amorphous SiO2 surface with an OH density of 4.1 nm⁻², reaction O-H* + O-VCl3* → (O)2VCl2* + HCl (later ligand exchange; following O-H* + VCl4 → O-VCl3* + HCl; the grafted V is bonded to one O and one OH of the surface), 1.45 nm² cell / HSE06-D3(BJ)//r2SCAN+rVV10 (remark: not checked against measurements; one patch of a glass that a learned potential made) / reaction energy with products at infinite separation: 0.68 eV / reaction energy with products still adsorbed: 0.31 eV / desorption energy E_des (gaseous product): 0.37 eV
amorphous indium hafnium oxide (In:Hf = 5:1 in atomic ratio) with interstitial hydrogen, 155-atom sample no. 2 / r2SCAN + transition-state theory (remark: a learned potential made the glass; not checked against measurements) / proton-to-deuteron diffusion coefficient ratio at 100 °C: 1.8 / proton-to-deuteron diffusion coefficient ratio at 200 °C: 1.5 / proton-to-deuteron diffusion coefficient ratio at 300 °C: 1.3 / proton-to-deuteron diffusion coefficient ratio at 400 °C: 1.3
trimolybdenum silicide (Mo3Si) in Pm-3n, phosphorus at an interstitial site, most stable site, P next to 1 Si and 3 Mo, host Si displaced off the lattice sites, P taken from P2 gas / r2SCAN meta-GGA (remark: not checked against measurements) / solution energy E_sol excluding zero-point energy: 4.46 eV / E_sol (with ZPE): 4.51 eV
platinum dialuminide (PtAl2) in Fm-3m, molybdenum diffusing by the vacancy mechanism, on Al's site, paired with a vacancy of Al / RPBE on r2SCAN geometries / μ(Mo) at the transition state: 1.50 μ_B